r²SCAN+rVV10 gives a Cl atom (bonded to 3 Mo of the surface; one of 2 alike) of reacted SiCl2 (split into Si (on Mo) and 2 × Cl (on Mo)) on adsorbate-free Mo (110) facet (adsorbed at a surface density of 0.89 × 10¹⁴ per cm²) (remark: other products may be lower) a shortest bond length Cl-Mo (to the surface) of 2.50 Å, a longest bond length Cl-Mo (to the surface) of 2.59 Å and a height above the adsorbate-free surface's top heavy atom of 2.0 Å.